Computed values

Formula  Space group  System  experiment  Method  Remark  Result
GaAl2As3  C2221, orthorhombic  -  -  PBEsol  -  lowest optical phonon frequency at Γ (imaginary shown as negative) 72.85 cm⁻¹; orientationally averaged electronic relative permittivity ε_r,∞ 10.70; average κ_L at room temperature 32.74 W/(m·K); lattice thermal conductivity (κ_xx + κ_yy + κ_zz)/3 at room temperature with one isotope per element 33.03 W/(m·K); mean long-wavelength refractive index 3.271
KTlGeCl6  F-43m, cubic  -  -  PET-OMat-S (machine-learned potential)  -  G_H 4.68 GPa; E_VRH 12.30 GPa; C11 15.67 GPa; C12 8.69 GPa; C44 5.70 GPa; Hill-averaged Poisson ratio 0.314
cubic Na3Sb  -  +2.25% (001) biaxial strain, out-of-plane dimension fixed  -  LDA  -  E(ε) − E(0) 2.669 meV atom⁻¹; mean in-plane stress σ_∥ (positive = tensile) 1.127 GPa
CV2  P-3m1, trigonal  +2% uniaxial strain parallel to [0001]  -  GFN1-xTB (tight binding)  without LO-TO splitting  highest-frequency Γ mode without LO–TO splitting 420 cm⁻¹
K2TeO4  I4/mmm  -  -  HSE06  -  computed minimum direct band gap 3.891 eV
ScSb3Se2Te4  Pm, monoclinic  -  -  rVV10  -  CBM effective mass 0.24 m₀
GeBr4  I-42m, tetragonal  constrained to the SiBr4 lattice  -  M06-SX  -  computed E_g 4.79 eV
Na3VS3Se  R3m  -  -  HSE06  without LO-TO splitting  highest-frequency Γ mode without LO–TO splitting 493 cm⁻¹
Zn3Al2  I4/mmm, tetragonal  -  -  PBEsol  without LO-TO splitting  highest-frequency Γ mode without LO–TO splitting 237 cm⁻¹
Ir3Zn  P-6m2  -  -  MACE-MPA-0 (machine-learned potential)  -  K_0 293 GPa
CaZn3O4  R-3m  -  -  rigid-ion Morse (force field)  -  lowest optical phonon frequency at Γ (imaginary shown as negative) 103.7 cm⁻¹
ZnHgC4N4Se3S  P1  -  -  MACE-MPA-0 (machine-learned potential)  doubtful: it relaxed to a cell whose proportions differ from the given one's by over 8%  K_0 8 GPa
CdInAlTe4  I-4  on the lattice of ZnInAlTe4  -  PET-MAD-S 1.6 (machine-learned potential)  without LO-TO splitting  highest-frequency Γ mode without LO–TO splitting 322 cm⁻¹
Li5NI2  Immm, orthorhombic  -  -  PBEsol  -  lowest optical phonon frequency at Γ (imaginary shown as negative) 60.54 cm⁻¹; orientationally averaged electronic relative permittivity ε_r,∞ 4.357; average κ_L at room temperature 2.413 W/(m·K); lattice thermal conductivity (κ_xx + κ_yy + κ_zz)/3 at room temperature with one isotope per element 2.423 W/(m·K); mean long-wavelength refractive index 2.087
PtSn2Se6  R-3, rhombohedral  -  -  rVV10  -  G_H 20.33 GPa; E_VRH 51.74 GPa; C11 110.9 GPa; C12 29.88 GPa; C13 25.29 GPa
In5Sb3As2  C2, monoclinic  -  InAs0.4Sb0.6 (alloy, F-43m): optical gap 0.1 eV (298 K, approximate composition of gap minimum; may be raised by Moss-Burstein shift, optical absorption)  SCAN+rVV10  -  computed E_g 0.00 eV